DFT results

* CeNi2P2 (cerium nickel phosphide) (#139), +1.6% equibiaxial strain in (100): r2SCAN density 7.200 g/cm³, mean distance to the nearest neighbour 2.422 Å, shortest distance from P to its first shell of neighbours 2.268 Å, strain normal to the (100) plane -1.070 %